First-principles data

## RhHf3O (Cmcm, #63)
r2SCAN results
ρλ product along the least favorable axis: 29.1 ×10⁻¹⁶ Ω m²